compound; symmetry; system; functional; remark; result
tantalum heminitride (Ta2N); P42/mnm; (201)-oriented surface; DFT-r2SCAN; -; work function φ 3.65 eV
Ga11MnSe30; P1; -; r²SCAN+rVV10; the magnetic order is undecided; "largest local moment 3.80 μB; saturation magnetic polarisation Js 0.04 T; energy gain of the FM state over the most stable alternative spin configuration 0.0 meV per magnetic atom"
InAsSe; Pnma; -; G0W0 from r²SCAN (with r²SCAN's spin-orbit coupling added); -; "calculated direct bandgap Eg,dir (G0W0 with SOC) 1.45 eV; calculated ΔEg (direct minus fundamental, SOC-corrected G0W0) 0.02 eV"
magnesium selenate (MgSeO4); Cmcm; (112)-oriented surface; DFT-r2SCAN; -; surface formation energy 0.58 J m⁻²